## MgPb2Sn2Se5 [Imm2], neutral Se vacancy (next to 4 Pb and 2 Sn), 30-atom cell, from the pure elements
PET-MAD-S 1.6 (machine-learned potential) results
defect formation enthalpy ΔH_f: 2.51 eV

## ordered In0.6Ga0.4P0.4As0.6 [Cm, No. 8], neutral P(As) defect (next to 3 Ga and 1 In), 30-atom host supercell, chemical potentials taken from the elemental phases
rMS-RPBEl results
remark: doubtful: it includes the strain energy of another functional's geometry
defect formation enthalpy ΔH_f: -0.02 eV